Computed values

C3 Si2 Sn1 [P3m1, No. 156] by DFT (PBEsol) => harmonic average of the effective mass of holes over crystal directions 0.464 m_e
barium aluminum tantalate [P4/mmm, No. 123] by revTPSS (remark: doubtful) => harmonic average of the effective mass of holes over crystal directions 1.373 m_e
YLuO3 [P3m1] by revTPSS => harmonic average of the effective mass of holes over crystal directions 0.798 m_e
Al2 B3 Ga1 N6 [Cm, No. 8] by PBE+D3(BJ) => harmonic average of the effective mass of holes over crystal directions 0.797 m_e